orthorhombic AlAsTi(010) surface (Fdd2), film thickness 8.9 Å by revPBE → electron work function 3.72 eV